First-principles data

HSE06 on r2SCAN geometries predicts that an O atom (bonded to 2 Ga and 1 Zn; 2.81 Å from the defect) at an O vacancy holding one H (charge -1; as H on metal; the missing O was bonded to 2 Ga and 1 Zn; nearest metals Ga at 2.0 Å, Ga at 2.2 Å, In at 2.6 Å, Zn at 2.6 Å and Ga at 3.3 Å) in amorphous InGaZnO4 with a low mass density of 5.24 g cm⁻³ (remark: such values missed their lab check; a learned potential made the glass; it may ionize in a larger cell; metals trap two of the electrons, and in HSE06 such forms are almost never as stable as charge +1) has an electric quadrupole coupling constant C_Q of the O-17 nucleus of 5.74 MHz.